Task: estimate the DFT-PBEsol result for ordered Ti2In0.5Ga0.5C (space group No. 166) (on the lattice of Hf4InGaC2).
Answer: density of electronic states g(E) within roughly 0.2 eV on either side of the Fermi level 0.427 states/eV per atom